Calculated properties

[r2SCAN meta-GGA] Al8Cu3Ir (C222, #21), (010)-plane biaxial strain: -3% (remark: doubtful): strain energy per atom = 21.23 meV atom⁻¹
[MEAM (force field)] L12 TiPt3 (Pm-3m), -0.5% biaxial strain in the (110) plane: strain energy per atom = 0.874 meV atom⁻¹, average in-plane stress (σxx + σyy)/2 (tensile > 0) = -1.832 GPa